First-principles data

B at a Σ = 5 (001) twist boundary in bcc W, 1 solute atom per 1.00 nm² by r²SCAN (remark: this method missed its lab check) -> segregation energy from interstitial solution in bulk tungsten to the energetically most favourable site (negative if bound) -4.51 eV